BiCu16Hg8Si7Te31I (space group Cm); DFT-r2SCAN; net spin moment: 0.00 μB per atom